Calculated properties

1. Ti₃Rh₆Sn₂Ge (space group Immm): SG4 ΔHf -0.81 eV/atom
2. Ca4AuAg2 (space group R-3m), neutral Ca vacancy (5-fold site), 28-atom cell: r²SCAN D(E) averaged from about 0.4 eV below to about 0.4 eV above EF 0.647 states/eV per atom
3. Ni₃Si (space group Pm3̄m), In substitutional on Ni, sublattice concentration 1/24: AM05 D(E) averaged from about 0.4 eV below to about 0.4 eV above EF 0.500 states/eV per atom
4. CaCu₃Si₄O₁₂ (space group Im3̄): r²SCAN ΔHf -2.23 eV/atom
5. PtSi2 (space group Pnnm): r2SCAN+SOC computed band-gap energy 0.00 eV
6. TiMoSi (space group P31m), Nb substitutional on Ti, sublattice concentration 1/9: r²SCAN D(E) averaged from about 0.4 eV below to about 0.4 eV above EF 0.771 states/eV per atom
7. Hf2WIrO8 (space group Cmmm), neutral W-on-Hf antisite, 24-atom cell: r²SCAN mean outward relaxation of the nearest neighbours around the defect -0.057 Å, largest displacement of a host atom 0.072 Å
8. Co₉B₂Si₄ (space group I4̄2m), neutral Co vacancy defect (4-fold site), supercell size: 30 atoms, reference: pure elements: r²SCAN formation energy 1.43 eV
9. VMo₂C₂ (space group R3̄m): GGA-PBEsol computed band-gap energy 0.00 eV
10. MgIn₂ (space group P6̄2m), (101̄0) surface plane, film thickness 4.8 Å: r²SCAN mean nearest-neighbor separation 3.059 Å, slab thickness d between the centres of the outermost atoms 3.500 Å, minimum atomic pair distance r_min 3.027 Å
11. AuAl7 (space group Fm-3m), In substituting for Al (next to 12 Al), 1 in 56: HSE ΔE_sub 0.95 eV
12. SnGe₅ (space group P6₃mc), Bi substitutional on Ge (site 4 of 5), sublattice concentration 1/40: HSE (remark: doubtful) total spin magnetic moment of the cell 0.495 Bohr magnetons, highest spin magnetic moment among all atomic sites 0.025 Bohr magnetons
13. Co₂Pt, thin film exposing the (110) face, parent-cubic {100} orientation, thickness of about 7 Å, with replacement of the outermost cobalt by iron: r²SCAN work function 4.98 eV
14. YbAl₂ (space group Fd3̄m), Cd substitutional on Al, sublattice concentration 1/16: r2SCAN+rVV10 D(E) averaged from about 0.4 eV below to about 0.4 eV above EF 3.074 states/eV per atom
15. AgSn₄Se₅ (space group I4/m), (1 0 0) surface plane, film thickness 9.2 Å: LDA (remark: doubtful: it includes the strain energy of another functional's geometry) surface energy γ 0.47 J/m^2
16. Mg₃AgIn₁₂ (space group P4/mmm), Ga substitutional on In (site 2 of 5), 4.17% Ga-doped: GGA-PBEsol D(E) averaged from about 0.4 eV below to about 0.4 eV above EF 0.418 states/eV per atom